Within r2SCAN+rVV10, triclinic RuS₃Cl₈ (space group No. 2) is found to have a VB1–VB2 splitting of 0.02 eV.